Computed values

C1 Ge5 Pb1 Si4 Sn1 (R3) by SG4 (remark: doubtful: it includes the strain energy of another functional's geometry) -> ΔE_mix vs. R3 Sn2Si4CGe5 and R3 Pb2Si4CGe5 43.49 meV per atom